PBEsol+SOC predicts that TiVSn2S8 (P-3m1) has a DOS near EF (about ±0.4 eV) of 0.285 states/eV per atom, a largest on-site spin moment of 1.110 μB and a maximum absolute m_orb over all atomic sites of 0.013 μB.
HSE06 hybrid DFT gives PbSnO3 (R3c) a strong optical absorption onset E_onset at 10 μm⁻¹ of 4.073 eV, a R(589 nm) of 16.46 %, a refractive index at 589 nm of 2.365, an extinction coefficient at 589 nm of 0.000, a refractive index at 193 nm of 3.128 and an extinction coefficient at 193 nm of 1.427.